First-principles data

When O_i near the a-HfO2/a-In3GaZn2O8 interface (0.9 Å into the amorphous HfO2 from interface 1, bonded to 2 Hf + 1 O at charge +1, bonded to 1 Hf + 1 In + 1 Zn at charge -2) is calculated with HSE06 (remark: one site in one model; a metastable level; this method missed its lab check), the transition level above valence band of amorphous In3GaZn2O8 (0/-1) is 1.98 eV, the transition level below conduction band of amorphous In3GaZn2O8 (0/-1) is 0.28 eV, the transition level above valence band of amorphous HfO2 (0/-1) is 2.40 eV, the transition level below conduction band of amorphous HfO2 (0/-1) is 3.15 eV, the transition level above valence band of amorphous In3GaZn2O8 (-1/-2) is 1.21 eV and the transition level below conduction band of amorphous In3GaZn2O8 (-1/-2) is 1.05 eV. When near-interfacial V_O in an amorphous Al2O3/In3GaZn2O8 bilayer, both layers amorphous (0.4 Å into the amorphous In3GaZn2O8 from interface 1) is calculated with HISS (remark: one site in one model; one charge is only metastable; the glass itself may hold the carrier; a lower structure may be missing; the same calculation in HSE06 missed its lab check), the transition level above valence band of amorphous In3GaZn2O8 (+2/0) is 3.60 eV.